Simulation summary

We ran MACE-MPA-0 (machine-learned potential) on Al2AsSb in P-4m2 (+2% biaxial strain in the (001) plane, other dimensions held) and found that its lowest zone-center optical phonon frequency (negative if imaginary) is 83.75 cm-1.
When niobium zirconium carbide (NbZrC) in P3m1 is calculated with r2SCAN meta-GGA, the density of states within about 0.2 eV of the Fermi energy is 0.967 states/eV per atom and the mean Fermi speed is 2.839 10⁵ m/s.
We ran r2SCAN meta-GGA on BaSrHfSnO6 in Pmmm (+0.8% uniaxial strain along [010]) and found that its a-axis length is 4.128 angstrom, its unit cell dimension b is 5.858 angstrom, its lattice parameter c is 5.811 angstrom, its ρ is 7.305 g/cm³, its average nearest-neighbor distance is 2.227 angstrom and its shortest O–X distance (X in the first shell) is 2.054 angstrom.
When HfZrS3O in Amm2 is calculated with DFT-LDA, the calculated band gap is 0.00 eV.